First-principles data

We ran r²SCAN on SnAu₆Pd (Amm2) and found that its calculated band gap is 0.0 eV. We ran r²SCAN on SnAg₅Ca₆ (Immm) and found that its D(EF) is 0.54 per eV per atom. We ran r²SCAN+rVV10 on BiCuBaAs (P4/nmm) and found that its optical reflectivity R at 450 nm is 34 %, its optical reflectivity R at 550 nm is 39 %, its optical reflectivity R at 633 nm is 56 % and its optical reflectivity R at 650 nm is 60 %. When Sn₂WTi₈ (Immm) is calculated with r²SCAN, the Ti 3d projected DOS at the Fermi level (states/eV per Ti atom) is 0.86, the W 5d projected DOS at the Fermi level (states/eV per W atom) is 0.20, the Sn 5s projected DOS at the Fermi level (states/eV per Sn atom) is 0.008 and the Sn 5p projected DOS at the Fermi level (states/eV per Sn atom) is 0.098. We ran r²SCAN on the 189Os Mössbauer spectrum of Fr3Os2O8 (R-3m) and found that its Os IS (vs. 189Ir source) is -2.01 mm/s. We ran r²SCAN on NbRuNa₂O₆ (P2₁/c) and found that its plasma frequency is 0.33 eV, its vF,rms is 1.52 ×10⁵ m/s, its figure of merit ρ0λ is 859 ×10⁻¹⁶ Ω m², its ωp,min is 0.03 eV, its largest principal value of ωp is 0.42 eV and its electrical resistivity times electron mean free path (ρ·λ) for transport along the best axis is 561 ×10⁻¹⁶ Ω m². When VCdF₆ (P1̄) is calculated with r²SCAN+U, the NN V–F separation is 1.84 Å and the NN Cd–F separation is 2.20 Å. We ran HSE on C3H9Cl4SSb (C2/c) and found that its calculated band gap is 3.8 eV.